First-principles data

Crystal & Symmetry & System & Theory & Remark & Result \\
\hline
4H-carborundum & - & complex formed by scandium incorporated on the silicon sublattice and a silicon-on-carbon antisite defect ($\mathrm{Sc_{Si}}$–$\mathrm{Si_{C}}$), 4H, q = +4, Cs symmetry & RPBE at r2SCAN's lattice & further local modes may be missing & average Si–C bond length over 3 bonds to the defect Si 1.858 angstrom \\
reaction Al(N(CH3)2)3* → Al(N(CH3)2)2* + N(CH3)2* on Al-terminated RuAl(100) precovered with 14.9 Al per nm² & - & periodic surface cell of 1.61 square nanometres & RPBE//rev-vdW-DF2 & the layer is metastable & saddle-point energy with respect to the gaseous reactant 0.06 eV; ΔΔE_TS (covered − clean, each vs. gas phase) 0.57 eV \\
BaZrO$_3$ (perovskite, 8 f.u. cell, 1 Al in place of Zr, 1 F in place of O) & - & 0 K clamped monodomain response, lowest-energy atomic arrangement found, zero-stress geometry in P4, axes a$_{pc}$ ≤ b$_{pc}$ ≤ c$_{pc}$ & r2SCAN+rVV10 with PBEsol's Born charges and ε∞ & not checked against measurements; its symmetry isn't settled & effective k value along c over ±1 MV/cm 44.2; field-induced polarization at 1 MV/cm along c (stiffer field polarity) 3.79 μC cm⁻²; volumetric energy density stored at a c-axis bias of 1 MV/cm of the stiffer polarity 1.87 J/cm³; P$_{ind}$ (1 MV/cm, c axis, softer polarity) 3.87 μC cm⁻²; stored energy density at 1 MV/cm along c (softer field polarity) 1.93 J/cm³ \\
amorphous ternary oxide containing indium and zinc in a mole ratio of 1 to 2 & - & In atom (neighbours O at 2.09, 2.13, 2.20, 2.25, 2.27 and 2.32 Å; nearest metal Zn at 2.95 Å), defect-free, melt-quenched sample 5 & r2SCAN ΔSCF & not checked against measurements; a learned potential made the glass & E$_B$(In 3d) − ⟨E$_B$(In 3d, defect-free film)⟩ -0.19 eV \\
low-cristobalite SiO$_2$(101) (single-silanol coverage: 4.9 nm⁻²) & - & band of the Hf-O stretch of OH bonded to Hf (mixed with the motion of the slab's own bonds; Hf-O stretch of O bonded to Hf and Si; 2 modes per cell) at the reacting site after the step O-HfI3* + H2O → O-HfI2(OH)* + HI (earlier: HfI4 binds at O-H and loses I as HI), slab model with a cell area of 1.6 nm² & PBEsol & the product may have lower forms & average length of the stretching bonds 1.988 angstrom \\
orthorhombic molybdenum mononitride & Pnma, #62 & chromium impurity atoms dissolved, chemical potentials bounded by the elemental phases or spontaneous vacancy formation, competing compounds not considered & optB86b-vdW on r2SCAN geometries & the same calculation in r2SCAN missed its lab check; the perfect host can distort, which makes this less sure; this route is in doubt & activation energy for Mo-vacancy-mediated diffusion at equilibrium under Mo-rich conditions, referenced to the most stable site 3.54 eV; activation energy for Mo-vacancy-mediated diffusion at equilibrium under N-rich conditions, referenced to the most stable site 2.46 eV \\
amorphous In-Ga-Zn oxide (In:Ga:Zn = 2:1:2) & - & In atom (neighbours O at 2.10, 2.14 and 2.17 Å; nearest metal Ga at 2.96 Å; 1.73 Å from the defect) with the most spin in its sphere at an O vacancy holding one H (charge 0; as H on metal; the missing O was bonded to 2 In and 1 Ga; nearest metals Ga at 1.6 Å, In at 1.7 Å, Ga at 3.3 Å, In at 3.4 Å and Zn at 3.5 Å) & LAK on r2SCAN geometries & not checked against measurements; a learned potential made the glass; it may ionize in a larger cell; the isotropic part lacks core polarization; this form is never the stable one in HSE06 & Fermi contact term for ¹¹⁵In 6585 MHz; principal hyperfine parameter A$_{ii}$ of ¹¹⁵In (smallest in magnitude) 6483 MHz; intermediate-magnitude principal value of the ¹¹⁵In hyperfine tensor 6486 MHz; principal hyperfine parameter A$_{ii}$ of ¹¹⁵In (largest in magnitude) 6788 MHz \\
rhombohedral yttrium oxide fluoride & R-3m, #166 & silicon incorporated on the oxygen sublattice ($\mathrm{Si_{O}}$) & HSE06 & this charge state isn't settled & displacement of Si from the lattice site in charge state +2 2.00 angstrom \\
rutile TiO$_2$ with 1 Ti replaced by La and 1 interstitial lithium in a supercell of 16 formula units & - & most stable configuration found, fully relaxed cell, P1 symmetry, parent rutile axes a ≤ b, monodomain response at 0 K and fixed strain & LDA & the same calculation in r2SCAN+rVV10 missed its lab check; the rutile cell is partly reconstructed; the rutile cell can't hold a distortion that may lower it; undoped rutile TiO2 comes out much too soft & smallest principal value of the zero-frequency dielectric tensor 93.5; second-largest principal static dielectric constant 96.8; largest principal zero-frequency dielectric constant 196 \\
pre-reaction complex of the gas-phase protolysis Rh(CH$_2$CHCH$_2$)(CO)$_2$ + PH$_3$ → Rh(PH$_2$)(CO)$_2$ + CH$_3$CHCH$_2$ & - & multiplicity: singlet & ωB97X-D3(BJ) & - & d(H–C) for the bond formed by the reaction 3.46 angstrom; MBO(H–C) for the bond formed during the reaction 0.00 \\
gas-phase reaction LaCp2(NCO) → LaCp2 + NCO & - & - & a collision-limit estimate on r2SCAN-D4//PBE0-D3(BJ) & not checked against measurements & upper bound on log10(k∞/s⁻¹) at 200 °C -36.2; upper bound on log10(k∞/s⁻¹) at 300 °C -26.6; upper bound on log10(k∞/s⁻¹) at 400 °C -19.9 \\
an antiparallel bilayer of GaSe-type AlSe on GaSe sliding from AbbA BaaB to AbbA CbbC stacking & - & sites lettered from the bottom, anions in capitals, strained to a common lattice & optB86b-vdW & not checked against measurements; sensitive to the choice of valence shells & interlayer binding energy (in AbbA CbbC stacking) 18.70 meV/Å²; ΔE$_{slide}$ from AbbA CbbC stacking 13.97 meV per unit cell; sliding barrier per area (out of AbbA CbbC stacking) 1.140 meV/Å²; E$_{barrier}$ for interlayer sliding out of AbbA BaaB stacking 12.98 meV per unit cell; peak interlayer shear stress (out of AbbA CbbC stacking) 269 MPa \\